## amorphous InGaZnO4 (cooled at 270 K/ps), O atom (bonded to 3 In and 1 Ga at 1.82 to 2.56 Å), defect-free, quenched sample 3
HSE06 on r2SCAN geometries results
remark: such values missed their lab check; a learned potential made the glass
quadrupole coupling C_Q of ¹⁷O: -4.83 MHz